r²SCAN on HSE06 geometries gives Au on Si's site next to interstitial F in diamond cubic Si (space group Fd-3m) (charge +1, spin 1/2, about Cs symmetry, nucleus: Au with 6 Si at 2.44 to 2.91 Å and 1 F at 2.57 Å, part of the defect, 2.46 Å from the atom with the most spin) (remark: transition-metal guests' couplings missed their lab check) an isotropic part of the ¹⁹⁷Au hyperfine tensor of -81.2 MHz and a dipolar part T of the ¹⁹⁷Au hyperfine coupling (A∥ = a_iso + 2T) of 13.5 MHz.
HSE06 gives the Au(Hf) defect in monoclinic HfO2 (charge -2, spin 1/2, about C1 symmetry, nucleus: Au with 4 O at 2.06 to 2.23 Å, part of the defect and with the most spin) (remark: transition-metal guests' couplings missed their lab check; the orbital term is left out, and may be large) an isotropic part of the ¹⁹⁷Au hyperfine tensor of -200 MHz and a dipolar part T of the ¹⁹⁷Au hyperfine coupling (A∥ = a_iso + 2T) of -25.9 MHz.